Calculated properties

According to r²SCAN shifted to the HSE06 gap, LaK3Si2O7 (P63/mmc, no. 194) has a direct absorption onset at α = 1 μm⁻¹ of 6.40 eV, a computed offset of the absorption onset above the band gap of 1.35 eV, a direct absorption onset at α = 10 μm⁻¹ of 7.16 eV, a direct optical absorption coefficient α at λ = 589 nm of 0.00 per μm and an ideal solar cell efficiency for a 0.5 μm thick absorber with direct absorption only of 0.0 %.